Task: estimate the ωB97M-V//r2SCAN+rVV10 result for Si<sub>2</sub>Cl<sub>6</sub> on beta-Si<sub>3</sub>N<sub>4</sub> (0001) having 6.0 OH/nm² plus 6.0 NH/nm² (adsorbed as the whole molecule, 0.67 per square nanometre) (remark: not checked against measurements; partly dissociated, with a bond stretched by over 18%; the surface is metastable, as it has a lower form; a bond of the surface opens).
Answer: adsorption energy (negative if bound) -1.05 eV

Q: What does HSE06 on r2SCAN+rVV10 geometries give for a free-standing (100) film of 6 cation layers cut from monoclinic (P21/c) HfO2 (in-plane lattice relaxed, with areas as cut, bare) (remark: this method missed its lab check; the k-mesh can miss a band edge)?
A: The IP (bulk VBM, average of both sides) is 8.68 eV.